Within r²SCAN, Pd<sub>6</sub>GaSn in P4/mmm is found to have a reflectance (450 nm) of 62 %, a reflectance (550 nm) of 67 %, a reflectance (633 nm) of 66 % and a reflectance (650 nm) of 65 %.

Li<sub>3</sub>Y<sub>2</sub>ScS<sub>6</sub> in C2/m was studied in r²SCAN, where its mean Bader charge (Li) equals 0.91 e, its mean Bader charge (Y) equals 2.02 e, its mean Bader charge (Sc) equals 1.89 e and its mean Bader charge (S) equals -1.44 e.

Within r²SCAN, LaMg2Ag4 in I4/mmm is found to have a shear modulus of 25.9 GPa, a Young's modulus of 69.2 GPa, a Poisson ratio of 0.34, a density of 7.05 g/cm³, a hydrostatic bulk modulus of 69.7 GPa and a universal anisotropy index of 0.47.

La<sub>2</sub>AuO<sub>4</sub> in Cmce was studied in HSE, where its calculated band gap equals 0.0 eV.

HfCuGa<sub>2</sub> in Cmcm was studied in r²SCAN, where its electrons per atom (filled shells, Ga 4p) equals 2.4 and its band centre from the Fermi level (filled shells, Ga 4p) equals -3.86 eV.

Within r²SCAN, Ba<sub>2</sub>CuZn<sub>3</sub> in Fmmm is found to have a nearest neighbours (Cu–Zn) of 2.56 Å and a nearest neighbours (Ba–Zn) of 3.45 Å.

Within r²SCAN+U, Bi3FeMo2O12 in C2/c is found to have a field gradient Vzz (Fe) of 5.56 ×10²¹ V/m², a field gradient's asymmetry (Fe) of 0.58, a field gradient Vzz (Mo) of 6.21 ×10²¹ V/m², a field gradient's asymmetry (Mo) of 0.28, a quadrupole coupling size (Mo) of 3.30 MHz and a highest NQR line (Mo) of 0.976 MHz.

Sc<sub>2</sub>Ir<sub>5</sub>GeSi<sub>2</sub> in P4/mbm was studied in r²SCAN, where its volume equals 15 Å³ per atom.